Computed values

Crystal & Symmetry & Case & Method & Remark & Result & experiment \\
\hline
Zr$_5$Ga$_2$C$_3$ & No. 166 & - & r2SCAN & - & compression modulus 147 GPa & - \\
(121) Ti$_3$Pt$_2$CuInSn$_2$ surface & No. 44 & - & r2SCAN & may be polar & surface energy per unit area 1.82 J/m2 & - \\
BaSrMgP2 & Cmc21 & - & LAK & - & formation enthalpy -1.13 eV/atom & - \\
RbSiF$_5$ & No. 160 & - & r²SCAN+rVV10 & - & mean atomic volume 17.7 Å^3/atom & - \\
LiAlS$_2$ & No. 122 & - & r²SCAN, averaged at 300 K, over all directions & - & ⟨m$_h$*⟩ 1.75 m_e & - \\
KZrO$_2$ & No. 166 & - & r2SCAN & - & mean atomic volume 14.1 Å^3/atom & - \\
Hf$_6$Ti$_3$C$_2$N$_6$ & No. 162 & - & r2SCAN & - & shear modulus 157 GPa; modulus of elasticity in tension 388 GPa & - \\
SnS$_2$ & No. 166 & - & r²SCAN+rVV10 & - & mean atomic volume 23.3 Å^3/atom & - \\
Mg$_6$B$_{14}$O$_{26}$(SO$_4$) & No. 146 & - & PBEsol & - & mass density 2.95 g cm⁻³; formation energy ΔE$_{cp}$ relative to the most competing phases 16 meV atom⁻¹ & - \\
Mo$_3$Ge$_6$H & No. 5 & nonmagnetic calculation & r2SCAN & - & formation enthalpy 0.10 eV/atom & - \\
Ta$_{12}$Nb$_3$In$_3$N$_7$ & No. 162 & - & r2SCAN & - & mass density 13.16 g cm⁻³; formation energy ΔE$_{cp}$ relative to the most competing phases 58 meV atom⁻¹; E$_{coh}$ 7.05 eV/atom; Fermi-level density of states 0.43 per eV per atom & - \\
KLa$_{12}$BiSn$_2$O$_{24}$ & No. 146 & - & r2SCAN & - & compression modulus 101 GPa & - \\
YPtSb & No. 216 & - & r2SCAN & - & compression modulus 108 GPa & - \\
Mg2Zn3O5 & Pna21 & (110) surface & r2SCAN & - & surface energy per unit area 1.26 J/m2 & - \\
Ba$_3$Sc$_{10}$Ru$_8$ & No. 123 & - & r2SCAN & the magnetic order is undecided & largest local moment 0.11 Bohr magnetons; μ$_{0M}$ 0.01 T; absolute DOS spin polarization at E$_F$ 6 % & - \\
Cu(N$_2$)(AsF$_6$) & No. 19 & - & r²SCAN+rVV10 & - & mean atomic volume 13.6 Å^3/atom & - \\
MgFeIr$_2$ & No. 225 & - & r2SCAN & - & mean atomic volume 13.9 Å^3/atom & - \\
KSrMg$_2$Sn$_2$ & No. 129 & - & r²SCAN+rVV10, for its lowest face & - & specific surface energy 0.20 J/m2; electron work function 2.24 eV & - \\
(111) CsCl-type TiRe surface & - & - & r2SCAN & - & work function 4.11 eV & - \\
Sc2Hf3Co3Cu2Sn2Sb3 & R3m & (11-20) surface, no spin & r2SCAN & - & surface energy per unit area 1.77 J/m2 & - \\
NdNiGe & Pnma & (101) surface & r2SCAN & - & molecular CH$_4$ adsorption energy (DFT, r2SCAN) -0.20 eV & - \\
TlZn$_3$Be$_8$Te$_{12}$ & No. 1 & - & r²SCANh & - & mean atomic volume 25.2 Å^3/atom & - \\
ordered Hf$_{0.5}$Ti$_{0.5}$Fe & No. 123 & - & PBEsol & - & formation enthalpy -0.35 eV/atom & - \\
Sm$_6$WO$_{12}$ & No. 148 & - & r2SCAN & - & shear modulus 67.1 GPa; modulus of elasticity in tension 175 GPa & - \\
Ag$_2$CuSbS$_4$ & No. 121 & - & the study of doping limits (r²SCAN, against HSE06's band edges) & - & p-type Fermi level limit above E$_v$ -0.54 eV & - \\
Cs2Ir2Pt2GeSiAs2 & C2 & - & PBEsol & - & mass density 9.13 g cm⁻³; formation energy ΔE$_{cp}$ relative to the most competing phases 81 meV atom⁻¹; Fermi-level density of states 0.27 per eV per atom & - \\
(301) Fe$_4$Pt$_5$ surface & No. 139 & - & BEEF-vdW, on RPBE's structures & - & O adsorption energy (BEEF-vdW) 0.09 eV; E$_{ads}$ of CO (BEEF-vdW) -1.24 eV; BEEF-vdW adsorption energy difference E$_{ads}$(O) − E$_{ads}$(CO) 1.33 eV & - \\
wurtzite MgSe & P63mc & - & HSE06+D3 & - & formation enthalpy -1.41 eV/atom & MgSe (NaCl type (B1), Fm-3m): formation enthalpy -272 kJ/mol, or -1.41 eV/atom (298 K) \\
YV$_7$S$_{14}$ & No. 147 & - & r2SCAN & - & mass density 3.39 g cm⁻³; formation energy ΔE$_{cp}$ relative to the most competing phases 31 meV atom⁻¹; E$_{coh}$ 4.79 eV/atom & - \\
Na$_2$Si$_2$O$_5$ & No. 57 & - & r2SCAN & - & average surface energy of the equilibrium crystal shape 0.45 J/m2; largest {hkl} Wulff area fraction 43 %; flatness of the minimum-surface-energy crystal shape 1.05; elongation of the equilibrium crystal habit 3.64; Wulff shape sphericity Ψ 0.71; formation energy at a particle size of 5 nm -2.647 eV/atom & - \\
ordered Ga$_{0.875}$Al$_{0.125}$Sb & No. 216 & - & the study of doping limits (r²SCAN+rVV10, against HSE06's band edges) & - & n-type doping limit below the CBM -0.13 eV; p-type Fermi level limit above E$_v$ -0.78 eV; lower of the n-type and p-type doping limits -0.78 eV & - \\
SrAg3F6 & Cmmm & - & r2SCAN & - & formation enthalpy -2.09 eV/atom & - \\